DFT results

Calculations on P trapped at a vacancy of Ni in Ni3Si (No. 221) (P coordinated by 11 Ni and 1 Si, one Si displaced from its lattice site onto the Ni sublattice) with r2SCAN yield a minimum P-Ni distance of 2.28 Å, a minimum P-Si distance of 2.69 Å and a P offset from the closest perfect-lattice Si position (a vacancy) of 0.21 Å. Calculations on P migration by the interstitial mechanism in Ni2Al3 (P-3m1) (at rest P takes a site of Al and pushes that atom out, at the highest saddle for diffusion in three dimensions, P next to 4 Ni and 5 Al, host Al/Ni displaced off the lattice sites) with r2SCAN yield a minimum P-Ni distance of 2.28 Å, a minimum P-Al distance of 2.49 Å, a P offset from the closest perfect-lattice Al position (a vacancy) of 0.21 Å and a distance from P to the nearest Ni vacancy of 2.3 Å.